scalar-relativistic r2SCAN run on an isolated pair of neutral V and Rh atoms, lowest electronic state found, relative to the separate atoms (remark: not checked against measurements; r2SCAN's free V atom has a configuration that isn't the lowest in CCSD(T)) finished: interaction energy (0.9 Å apart) = 173.6 eV, interaction energy (1 Å apart) = 102.8 eV, interaction energy (1.1 Å apart) = 60.31 eV, interaction energy (1.2 Å apart) = 34.33 eV, interaction energy (1.3 Å apart) = 18.23 eV, interaction energy (1.4 Å apart) = 8.501 eV
scalar-relativistic r2SCAN run on an isolated pair of neutral Rh and Bi atoms, lowest electronic state found, relative to the separate atoms (remark: not checked against measurements; lacks spin-orbit coupling, which matters here) finished: interaction energy (2 Å apart) = 0.742 eV, interaction energy (2.2 Å apart) = -1.326 eV, interaction energy (2.4 Å apart) = -1.933 eV